First-principles data

crystal	space group	system	functional	result
ordered RbNa0.5Li0.5Se	P-4m2	lattice fixed to that of Rb2NaLiS2	evGW@r2SCAN	calculated band gap 5.00 eV
Ba2GaSi5In2	Amm2	-	PET-OMat-S (machine-learned potential)	V/N 24.0 Å³/atom
ordered In0.6Al0.4P0.8Sb0.2	R3m	-	GGA-PBEsol	V/N 24.9 Å³/atom
AgGa4AlTe8	P-42m	-	LDA	C33 50.08 GPa; C44 20.99 GPa; Poisson's ratio (Voigt–Reuss–Hill average) 0.289; polycrystalline longitudinal elastic wave velocity vl 3.313 km s⁻¹; transverse wave speed cT in a polycrystalline solid 1.806 km s⁻¹; Debye temperature from elastic constants 193.7 K